First-principles data

MS-B86bl gives Sb(As) (site 4 of 4) in Al2PAs (space group P1) (1 in every 8 substituted) (remark: doubtful: it includes the strain energy of another functional's geometry) a ΔE_sub of 1.17 eV.
HSE06 gives Pd(In) in Ti2InN MAX phase (1 in every 8 substituted) a ΔE_sub of -0.87 eV.
LDA predicts that W substituting for Sc in MgSc2Al9 (space group P4/mmm) (1 in 8) (remark: doubtful: it includes the strain energy of another functional's geometry) has a ΔE_sub of 2.17 eV.
HSE06 gives S(P) in W3P (space group C2) (1 in every 8 substituted) a ΔE_sub of 1.65 eV.
PBEsol predicts that Cd(Au) in Pd2AuGa2 (space group P4/mbm) (1 in every 6 substituted) has a ΔE_sub of -0.16 eV.
PBEsol gives Ge(Si) in CaLa2Si2 (space group P4/mbm) (1 in every 12 substituted) a ΔE_sub of -0.29 eV.
r2SCAN+D3(BJ) gives Sb(Se) (site 3 of 4) in Hf2ZrSnSe8 (space group P2/m) (1 in every 16 substituted) a ΔE_sub of 1.86 eV.
optB88-vdW gives Ir(Sn) in A15 Mo3Sn (space group Pm-3n) (1 in every 8 substituted) (remark: doubtful: it includes the strain energy of another functional's geometry) a ΔE_sub of -1.05 eV.
HSE06 gives Sn(Zn) in Mg6ZnAl (space group C2/m) (1 in every 4 substituted) (remark: doubtful: it includes the strain energy of another functional's geometry) a ΔE_sub of -0.06 eV.
optB88-vdW gives Ga substituting for Au (11-fold site) in Au2Zn3Sn2 (space group P63/mmc) (1 in 12) (remark: doubtful: it includes the strain energy of another functional's geometry) a ΔE_sub of 0.85 eV.
r²SCAN gives Sb substituting for Sn (site 3 of 4) in SnGeTe2 (space group Cm) (1 in 12) a ΔE_sub of 1.05 eV.
PBEsol predicts that Ga(Ge) (site 5 of 5) in Sn3Ge5SeTe7 (space group P1) (1 in every 10 substituted) has a ΔE_sub of -0.22 eV.
rMS-RPBEl predicts that W(Sc) in Mg6LaSc (space group P4/mmm) (1 in every 4 substituted) (remark: doubtful: it includes the strain energy of another functional's geometry) has a ΔE_sub of 3.40 eV.
PBEsol predicts that S(P) (site 4 of 5) in Nb8AsP7 (space group Amm2) (1 in every 14 substituted) has a ΔE_sub of -0.33 eV.
PET-MAD-S 1.6 (machine-learned potential) gives Li substituting for Zn in Cd3ZnS4 (space group R3m) (1 in 4) a ΔE_sub of 0.01 eV.
vdW-DF2 predicts that In(Pb) in PbSnS2 (space group P21/c) (1 in every 8 substituted) (remark: doubtful: it includes the strain energy of another functional's geometry) has a ΔE_sub of 0.86 eV.